Crystal, Space group, Theory, Remark, net magnetic moment μ [Bohr magnetons per atom]
β-SnS, -, HSE06+D3, -, 0.00
Ca6Fe5Ge5O24, "I41/a, #88", r²SCAN+U, the magnetic order is undecided, 0.23
Cu3MoAsSe3, "R3m, #160", r²SCAN, -, 0.00
Sr7Cu16CdSi8Se32, "C2, #5", r²SCANh, -, 0.00
La4NiCd, "F-43m, #216", r²SCAN, -, 0.00
Ag2HfSi3O9, "P63/m, #176", HSE, -, 0.00
BeSnAs2, "Pna21, #33", r²SCAN, -, 0.00
MgNb2CO2, "P-3m1, #164", r²SCAN, -, 0.00
Co2Ni3Be4Si2, "Immm, #71", r²SCAN, -, 0.00
BiW2Se3SBr2Cl, P1, r²SCAN, -, 0.00
GeSb4Se7, "C2/m, #12", vdW-DF-cx, -, 0.00
PdPtAg2, "R-3m, #166", r²SCAN, -, 0.00
W2ReC3, P-62m, r²SCAN, -, 0.00
Sb5Te, "C2/m, #12", r²SCAN+D4, -, 0.00
double perovskite La2ZnTiO6, -, r²SCAN, -, 0.00
Lu3Co2Si3, "Cmcm, #63", r²SCAN, the magnetic order is undecided, 0.00
ScGaO3, "R-3, #148", r²SCAN, -, 0.00
Hf3Sn2N2, "P-3m1, #164", r²SCAN, -, 0.00
tetragonal CsN3, "I4/mcm, #140", r²SCAN+rVV10, -, 0.00
Fe2AsP3, "Pm, #6", r²SCAN+rVV10, -, 0.00
RaIrGa4, Pmma, GGA-PBEsol, -, 0.00
La3GeN, "Cmcm, #63", r²SCAN+rVV10, -, 0.00
Cu2MoO4, "I41/amd, #141", r²SCAN+U, -, 0.00
InAl3Te6, "P32, #145", r²SCAN+rVV10, -, 0.00
CuAlTe2, P21/c, r²SCAN+rVV10, -, 0.00
CdIn2Se3S, "R-3m, #166", r²SCAN+rVV10, -, 0.00
ScCoP, "Pnma, #62", r²SCAN, -, 0.29
CaMgBiI, "P-3m1, #164", r²SCAN+rVV10, -, 0.00
CuCd2MnS4, "I-42m, #121", r²SCAN, -, 0.50
Mg13Cu15Be5, "Cm, #8", r²SCAN, -, 0.00
La7Ni8InO16(O2)8, P1, r²SCAN+U, the magnetic order is undecided, 0.08
TaMo5N9, "Cm, #8", r²SCAN, -, 0.00